Simulation summary

* TaAl5 (P4/nmm): vdW-DF-cx ΔEf -0.17 eV per atom
* BaCdGa4O8 (Imm2): r²SCANh total (electronic + ionic) dielectric constant 11.2
* Zn5SeS4 (I-4m2): AMSET (on r²SCAN's bands) photodiode electron mobility μn 310.1 cm²/(V s), hole drift mobility in the photodiode 26.7 cm²/(V s)
* Ag2HgGeTe4 (I-4): Boltzmann equation in r²SCAN (remark: without scattering by electrons) max/min LTC anisotropy at 300 K (DFT-r2SCAN + BTE) 1.18, lattice thermal conductivity along the least conductive direction at 300 K (BTE, r2SCAN) 0.51 W/m-K, average κL (r2SCAN, 300 K) 0.573 W/m-K